Simulation summary

MgAgAu4Zn2 in R-3m by r²SCAN => imaginary dielectric function ε2 (interband only) at 3 eV 4.6, imaginary dielectric function ε2 (interband only) at 5 eV 4.3
SrNiGa2 in Cmcm by r²SCAN => imaginary dielectric function ε2 (interband only) at 0.5 eV 56, imaginary dielectric function ε2 (interband only) at 0.75 eV 49, imaginary dielectric function ε2 (interband only) at 1 eV 29, imaginary dielectric function ε2 (interband only) at 1.25 eV 23, imaginary dielectric function ε2 (interband only) at 1.5 eV 15, imaginary dielectric function ε2 (interband only) at 2 eV 8.7
LaAu5 in F-43m by r²SCAN => imaginary dielectric function ε2 (interband only) at 0.5 eV 98, imaginary dielectric function ε2 (interband only) at 0.75 eV 53, imaginary dielectric function ε2 (interband only) at 1 eV 16, imaginary dielectric function ε2 (interband only) at 1.25 eV 24, imaginary dielectric function ε2 (interband only) at 1.5 eV 30, imaginary dielectric function ε2 (interband only) at 2 eV 9.4
YPt4CuAl2 in R-3m by r²SCAN => imaginary dielectric function ε2 (interband only) at 3 eV 10, imaginary dielectric function ε2 (interband only) at 5 eV 6.9
YMgNi2Ga2 in P-3m1 by r²SCAN => imaginary dielectric function ε2 (interband only) at 3 eV 9.6, imaginary dielectric function ε2 (interband only) at 5 eV 9.0
Y2Co3Ni in R-3m by r²SCAN => imaginary dielectric function ε2 (interband only) at 0.5 eV 47, imaginary dielectric function ε2 (interband only) at 0.75 eV 53, imaginary dielectric function ε2 (interband only) at 1 eV 53, imaginary dielectric function ε2 (interband only) at 1.25 eV 43, imaginary dielectric function ε2 (interband only) at 1.5 eV 32, imaginary dielectric function ε2 (interband only) at 2 eV 20
RuIrSi2 in Cm by r²SCAN => imaginary dielectric function ε2 (interband only) at 3 eV 21, imaginary dielectric function ε2 (interband only) at 5 eV 11
NbFe2B4 in Immm by r²SCAN => imaginary dielectric function ε2 (interband only) at 0.5 eV 57, imaginary dielectric function ε2 (interband only) at 0.75 eV 46, imaginary dielectric function ε2 (interband only) at 1 eV 34, imaginary dielectric function ε2 (interband only) at 1.25 eV 27, imaginary dielectric function ε2 (interband only) at 1.5 eV 25, imaginary dielectric function ε2 (interband only) at 2 eV 23
Ba3Cu2Al7 in R-3m by r²SCAN => imaginary dielectric function ε2 (interband only) at 0.5 eV 78, imaginary dielectric function ε2 (interband only) at 0.75 eV 46, imaginary dielectric function ε2 (interband only) at 1 eV 39, imaginary dielectric function ε2 (interband only) at 1.25 eV 28, imaginary dielectric function ε2 (interband only) at 1.5 eV 25, imaginary dielectric function ε2 (interband only) at 2 eV 20
Y3NiAl5 in P-62m by r²SCAN => imaginary dielectric function ε2 (interband only) at 3 eV 15, imaginary dielectric function ε2 (interband only) at 5 eV 8.3
Sc6Pd5Ge in P2/m by r²SCAN => imaginary dielectric function ε2 (interband only) at 0.5 eV 96, imaginary dielectric function ε2 (interband only) at 0.75 eV 41, imaginary dielectric function ε2 (interband only) at 1 eV 21, imaginary dielectric function ε2 (interband only) at 1.25 eV 11, imaginary dielectric function ε2 (interband only) at 1.5 eV 9.2, imaginary dielectric function ε2 (interband only) at 2 eV 6.7
SrSc4In5 in P4/mmm by r²SCAN => imaginary dielectric function ε2 (interband only) at 0.5 eV 49, imaginary dielectric function ε2 (interband only) at 0.75 eV 38, imaginary dielectric function ε2 (interband only) at 1 eV 39, imaginary dielectric function ε2 (interband only) at 1.25 eV 36, imaginary dielectric function ε2 (interband only) at 1.5 eV 24, imaginary dielectric function ε2 (interband only) at 2 eV 20
Mg3Pd2Au2 in C2/m by r²SCAN => imaginary dielectric function ε2 (interband only) at 3 eV 8.8, imaginary dielectric function ε2 (interband only) at 5 eV 4.5
SrPd7Sn2P2 in C2/m by r²SCAN => imaginary dielectric function ε2 (interband only) at 0.5 eV 51, imaginary dielectric function ε2 (interband only) at 0.75 eV 33, imaginary dielectric function ε2 (interband only) at 1 eV 28, imaginary dielectric function ε2 (interband only) at 1.25 eV 22, imaginary dielectric function ε2 (interband only) at 1.5 eV 17, imaginary dielectric function ε2 (interband only) at 2 eV 13
Zr7In3N2 in Cmmm by r²SCAN => imaginary dielectric function ε2 (interband only) at 3 eV 16, imaginary dielectric function ε2 (interband only) at 5 eV 8.3
Y3MgAl2 in P-3m1 by r²SCAN => imaginary dielectric function ε2 (interband only) at 3 eV 14, imaginary dielectric function ε2 (interband only) at 5 eV 4.1
Ba2Pt4Sn3Bi in P-4m2 by r²SCAN => imaginary dielectric function ε2 (interband only) at 0.5 eV 64, imaginary dielectric function ε2 (interband only) at 0.75 eV 39, imaginary dielectric function ε2 (interband only) at 1 eV 41, imaginary dielectric function ε2 (interband only) at 1.25 eV 31, imaginary dielectric function ε2 (interband only) at 1.5 eV 24, imaginary dielectric function ε2 (interband only) at 2 eV 14
Pt3Zn2Al in P-3m1 by r²SCAN => imaginary dielectric function ε2 (interband only) at 0.5 eV 36, imaginary dielectric function ε2 (interband only) at 0.75 eV 12, imaginary dielectric function ε2 (interband only) at 1 eV 6.9, imaginary dielectric function ε2 (interband only) at 1.25 eV 6.0, imaginary dielectric function ε2 (interband only) at 1.5 eV 6.7, imaginary dielectric function ε2 (interband only) at 2 eV 7.6
YSc2PtAu2In3 in Amm2 by r²SCAN => imaginary dielectric function ε2 (interband only) at 3 eV 14, imaginary dielectric function ε2 (interband only) at 5 eV 7.8
Ca2Ag7 in Cmcm by r²SCAN => imaginary dielectric function ε2 (interband only) at 3 eV 2.6, imaginary dielectric function ε2 (interband only) at 5 eV 4.1
TbRuB2 in Pnma by r²SCAN => imaginary dielectric function ε2 (interband only) at 0.5 eV 40, imaginary dielectric function ε2 (interband only) at 0.75 eV 22, imaginary dielectric function ε2 (interband only) at 1 eV 18, imaginary dielectric function ε2 (interband only) at 1.25 eV 20, imaginary dielectric function ε2 (interband only) at 1.5 eV 23, imaginary dielectric function ε2 (interband only) at 2 eV 24
SrPdSn3 in I4mm by r²SCAN => imaginary dielectric function ε2 (interband only) at 0.5 eV 53, imaginary dielectric function ε2 (interband only) at 0.75 eV 45, imaginary dielectric function ε2 (interband only) at 1 eV 28, imaginary dielectric function ε2 (interband only) at 1.25 eV 16, imaginary dielectric function ε2 (interband only) at 1.5 eV 16, imaginary dielectric function ε2 (interband only) at 2 eV 23
Sc3Ir in Immm by r²SCAN => imaginary dielectric function ε2 (interband only) at 3 eV 11, imaginary dielectric function ε2 (interband only) at 5 eV 9.1
In2Ga3Sn2 in P-1 by r²SCAN => imaginary dielectric function ε2 (interband only) at 0.5 eV 137, imaginary dielectric function ε2 (interband only) at 0.75 eV 101, imaginary dielectric function ε2 (interband only) at 1 eV 80, imaginary dielectric function ε2 (interband only) at 1.25 eV 69, imaginary dielectric function ε2 (interband only) at 1.5 eV 54, imaginary dielectric function ε2 (interband only) at 2 eV 27
Pd2CuAl in P4/mmm by r²SCAN => imaginary dielectric function ε2 (interband only) at 0.5 eV 37, imaginary dielectric function ε2 (interband only) at 0.75 eV 73, imaginary dielectric function ε2 (interband only) at 1 eV 24, imaginary dielectric function ε2 (interband only) at 1.25 eV 19, imaginary dielectric function ε2 (interband only) at 1.5 eV 16, imaginary dielectric function ε2 (interband only) at 2 eV 14
CaSi2 in P6_3mc by r²SCAN => imaginary dielectric function ε2 (interband only) at 0.5 eV 0.36, imaginary dielectric function ε2 (interband only) at 0.75 eV 0.02, imaginary dielectric function ε2 (interband only) at 1 eV 1.2, imaginary dielectric function ε2 (interband only) at 1.25 eV 3.2, imaginary dielectric function ε2 (interband only) at 1.5 eV 4.4, imaginary dielectric function ε2 (interband only) at 2 eV 7.9
CaWB4 in P6/mmm by r²SCAN => imaginary dielectric function ε2 (interband only) at 3 eV 12, imaginary dielectric function ε2 (interband only) at 5 eV 9.0
La2Pd4Sn3Sb in P-4m2 by r²SCAN => imaginary dielectric function ε2 (interband only) at 3 eV 10, imaginary dielectric function ε2 (interband only) at 5 eV 7.9
La5SiTe4 in I4/m by r²SCAN+rVV10 => imaginary dielectric function ε2 (interband only) at 0.5 eV 8.3, imaginary dielectric function ε2 (interband only) at 0.75 eV 3.0, imaginary dielectric function ε2 (interband only) at 1 eV 2.0, imaginary dielectric function ε2 (interband only) at 1.25 eV 1.5, imaginary dielectric function ε2 (interband only) at 1.5 eV 3.8, imaginary dielectric function ε2 (interband only) at 2 eV 4.9
InSn2 in I4/mmm by r²SCAN => imaginary dielectric function ε2 (interband only) at 0.5 eV 153, imaginary dielectric function ε2 (interband only) at 0.75 eV 81, imaginary dielectric function ε2 (interband only) at 1 eV 50, imaginary dielectric function ε2 (interband only) at 1.25 eV 36, imaginary dielectric function ε2 (interband only) at 1.5 eV 33, imaginary dielectric function ε2 (interband only) at 2 eV 25
Cr3GeC2 in P6_3/mmc by r²SCAN => imaginary dielectric function ε2 (interband only) at 0.5 eV 74, imaginary dielectric function ε2 (interband only) at 0.75 eV 39, imaginary dielectric function ε2 (interband only) at 1 eV 35, imaginary dielectric function ε2 (interband only) at 1.25 eV 25, imaginary dielectric function ε2 (interband only) at 1.5 eV 24, imaginary dielectric function ε2 (interband only) at 2 eV 21
Hf3Pd12Ga in P4/mmm by r²SCAN => imaginary dielectric function ε2 (interband only) at 0.5 eV 21, imaginary dielectric function ε2 (interband only) at 0.75 eV 20, imaginary dielectric function ε2 (interband only) at 1 eV 14, imaginary dielectric function ε2 (interband only) at 1.25 eV 16, imaginary dielectric function ε2 (interband only) at 1.5 eV 23, imaginary dielectric function ε2 (interband only) at 2 eV 31